1. Ag(001)/wz-AlN(0001)/Ag(001) heterostructure under short-circuit conditions, 8 cation planes thick, fcc Ag strained to fit the film, abrupt single-domain model, at the interface that the polarization points away from: r2SCAN+rVV10 (remark: not checked against measurements; the electrode is strained by up to 7.0%; an electrode reconstructed) areal density of contacts from the film's N to the electrode's Ag 13.7 per nm², shortest length of contacts from the film's N to the electrode's Ag 2.18 Å, mean length of contacts from the film's N to the electrode's Ag 2.30 Å, areal density of contacts from the film's Al to the electrode's Ag 18.9 per nm², shortest length of contacts from the film's Al to the electrode's Ag 2.87 Å, mean length of contacts from the film's Al to the electrode's Ag 3.01 Å